First-principles data

When ordered Sc0.5In0.25Al0.25N (Cm, monoclinic) (under 2.5 GPa) is calculated with PET-OMat-S (machine-learned potential), the average volume per atom is 11.0 Å3/atom. We ran GGA-PBEsol on ordered Hf0.5Zr0.5Sn0.5Si0.5Se4 (Pmmm, orthorhombic) and found that its average volume per atom is 24.9 Å3/atom. We ran GGA-PBEsol on Zn5S3Se2 (R3m) and found that its average volume per atom is 20.4 Å3/atom. We ran r²SCAN on vacancy-ordered double perovskite potassium hexabromostannate(IV) (Fm-3m, cubic) (-0.8% biaxial strain parallel to (001)) and found that its average volume per atom is 33.2 Å3/atom.